Computed values

| crystal | space group | case | theory | remark | result |
|---|---|---|---|---|---|
| W2N | I41/amd | freestanding [110]-oriented nanowire, 0.55 nm in diameter,, 12 atoms/cell, cell formula W8N4 | DFT (r2SCAN) | partly reconstructed from the ideal cut; magnetic here, unlike the bulk, perhaps spuriously; functionals differ widely on its moments; its moments gain little, and may vanish with more k-points | largest local magnetic moment on any atom 0.19 Bohr magnetons; algebraically smallest magnetic moment on any atom (largest moment defined as positive) -0.15 Bohr magnetons; summed site magnetic moments Σm_i per 12-atom cell 0.06 Bohr magnetons |
| a 5-atom W cluster on graphene | - | lowest heaped or upright form | r²SCAN+rVV10 | - | min. d(W–W), intracluster 2.33 angstrom; minimum distance to surface C atoms 2.34 angstrom; cluster net charge from Bader analysis 1.26 e; total Hirshfeld spin moment of the cluster 0.9 Bohr magnetons; adhesion energy relative to the free cluster frozen in its supported geometry (positive = bound) 2.83 eV |
| non-crystalline Ga-Zn oxide of metal composition Ga:Zn = 1:5 | - | Zn atom (with a share of the trapped electrons; neighbours O at 1.95, 2.10 and 2.12 Å; nearest metal Zn at 2.51 Å; 2.79 Å from the defect) at interstitial H (charge -1; as a hydroxyl; nearest metals Zn at 2.4 Å, Zn at 2.4 Å, Zn at 2.5 Å, Ga at 2.6 Å and Zn at 2.8 Å) | LAK ΔSCF on r²SCAN geometries | not checked against measurements; a learned potential made the glass; metals trap two of the electrons, and in HSE06 such forms are almost never as stable as charge +1; without the cell's charged background, about 0.2 eV higher per unit of positive charge | Zn 2p core-level binding energy shift relative to the Zn average in the defect-free film -0.01 eV |
| Ni2Al3 | P-3m1 | K migration by the vacancy mechanism, on Al's site, paired with a vacancy of Al, rich limits set by the pure elements or spontaneous vacancies, ignoring other compounds | optB86b-vdW on r²SCAN geometries | the same calculation in r2SCAN missed its lab check; an upper bound; diffusion in real samples may be far faster | activation energy for diffusion including vacancy formation in the nickel-rich limit 1.87 eV; activation energy for diffusion including vacancy formation in the aluminum-rich limit 2.90 eV |
| 4H-SiC | P63mc | Pd on Si's site, 4H polytype, hexagonal (h) Si site, charge +2, no free-carrier scattering, 1e20 defects/cm³, averaged over directions | PBEsol (partly with r²SCAN force constants) + T-matrix and Boltzmann transport | the same calculation in r2SCAN missed its lab check on dopants that give free carriers; the defect's scattering is probably a little low; from a small supercell, whose images affect the defect strongly | relative reduction in κ_ph (300 K) 64 %; defect contribution to the thermal resistivity at 300 K 4.2 m K/kW |
| non-crystalline Ga-Zn oxide of metal composition Ga:Zn = 5:1 | - | O atom (bonded to 2 Ga and 1 Zn; 2.43 Å from the defect) at an O vacancy with one H 2.2 Å away (charge -1; as H on metal; the missing O was bonded to 2 Ga and 1 Zn; the metals nearest to the vacant site are Ga at 1.4 Å, Ga at 1.6 Å, Zn at 2.4 Å, Ga at 2.7 Å and Zn at 3.1 Å) | HSE06 on r²SCAN geometries | such values missed their lab check; a learned potential made the glass; metals trap two of the electrons | C_Q (e²qQ/h) of ¹⁷O 5.93 MHz |
| cyclo[C(CH2CH3)CH2CH2CH2CH] adsorbed on Rh(100) | - | - | r²SCAN+rVV10//rev-vdW-DF2 | the same calculation in rev-vdW-DF2 missed its lab check | adsorption energy (negative values indicate binding) -2.04 eV; formation energy relative to CH4(g) and H2(g) 4.62 eV |
| alpha-quartz SiO2 | - | (V_{Si} + Sn_{Si}) complex, total magnetic moment 0 μB for q = 0 and 1 μB for q = -1 | DFT (r2SCAN) | a lower electronic state was found; the same atoms are lower as another defect; one vibration describes it poorly; such values missed their lab check | electron–phonon coupling strength (Huang–Rhys factor) in charge state 0, from the geometry of charge state -1 34; ħω_eff, charge state q = 0, along the 0/-1 configuration coordinate 45 meV; electron–phonon coupling strength (Huang–Rhys factor) in charge state -1, from the geometry of charge state 0 110; ħω_eff, charge state q = -1, along the 0/-1 configuration coordinate 25 meV |